[PBEsol] CoPd2Ni (R3m, No. 160): DOS near E_F (about ±0.2 eV) = 1.294 states/eV per atom, spin polarization around the Fermi energy = -72.62 %, maximum local spin moment = 1.971 μ_B
[LDA+U] Mg6Ti11BiO30 (P1, No. 1): maximum local spin moment = 0.183 μ_B
[r2SCAN] AlGaP2S6Se2 (P1, No. 1): lattice parameter along the a axis = 5.616 angstrom, unit-cell parameter b = 5.721 angstrom, c lattice constant = 5.919 angstrom, calculated density = 2.966 g/cm³, nearest-neighbor distance averaged over all atoms = 2.116 angstrom, average bond length from Al to its 4 closest atoms = 2.306 angstrom
[LDA] Ti2AlSn (P4/mmm, No. 123): DOS near E_F (about ±0.4 eV) = 0.796 states/eV per atom
[PET-MAD-S 1.6 (machine-learned potential)] Cu5Al4 (I4/mmm), (110) surface, 22.2 Å film: specific surface energy = 1.46 J/m²
[HSE06@PBE] HfSn2S6 (C2/m), sheet, 1 layer: theoretical minimum direct band gap = 2.457 eV
[HSE06] Hf2Au3 (P4/nmm), (100) surface, 3.5 Å film (remark: doubtful: it includes the strain energy of another functional's geometry): specific surface energy = 1.73 J/m²
[HISS+SOC] SrAgBi (F-43m, No. 216), (110)-oriented surface, 10.0 Å film: electron affinity (EA) = 3.20 eV
[HSE06] ordered Sc0.5In0.5N (P3m1, No. 156), (11-20)-oriented surface, 5.3 Å film: theoretical energy band gap = 1.81 eV
[PBEsol] BaGdCl5 (C2/c, No. 15): maximum local spin moment = 6.932 μ_B
[OFR2] Mg4PdAg2 (R-3m, No. 166), V(Mg)^{0} (7-fold site), 28-atom cell: DOS near E_F (about ±0.4 eV) = 0.361 states/eV per atom
[BLYP] Ba5V5O14 (P-3m1, No. 164) (remark: doubtful: it includes the strain energy of another functional's geometry): formation energy from the elements = -2.93 eV/atom
[vdW-DF3-opt2] Ti2RuAl3 (P63/mmc, No. 194), (10-10)-oriented surface, 13.2 Å film: work function = 4.13 eV
[PET-OMAD-S (machine-learned potential)] RhPt4 (R-3m): atomic volume = 14.7 Å³ per atom
[PET-OMAD-S (machine-learned potential)] TiNb (P4/mmm, No. 123) (remark: doubtful: it relaxed to a cell whose proportions differ from the given one's by over 8%): atomic volume = 16.8 Å³ per atom
[r2SCAN] Na2AuCoO4 (Amm2, No. 38), (010)-oriented surface, 7.2 Å film (remark: not the ground state): theoretical energy band gap = 0.61 eV
[r2SCAN] MnFe3 (P63/mmc, No. 194): magnetization M = 3.08 μ_B/atom
[PBEsol] Zr2IrP (P21/m, No. 11), (010)-oriented surface, 3.8 Å film: work function = 3.78 eV
[MACE-MPA-0 (machine-learned potential)] NbCo3Al2 (P4/mmm, No. 123): lowest q = 0 optical phonon frequency ν_opt (minus sign if imaginary) = 115.3 1/cm
[BEEF-vdW] PtSSe (C2/m, No. 12), isolated sheet, 3 layers: ionization potential (IP) = 5.63 eV
[r2SCAN+D3(BJ)] BiSbSe2Te (R3m, No. 160), isolated sheet, 1 layer: electron affinity (EA) = 4.65 eV
[HSE06] Pt3ZnPbSb (Amm2): formation energy from the elements = -0.48 eV/atom
[PBEsol] LaIn2Sn (P4/mmm, No. 123), Si(In), 1 in 16: DOS near E_F (about ±0.4 eV) = 0.512 states/eV per atom
[BEEF-vdW] Sr4AuN2I (R-3m, No. 166), Au(I)^{0}, 32-atom cell, from the pure elements (remark: doubtful: it includes the strain energy of another functional's geometry): formation energy = 1.94 eV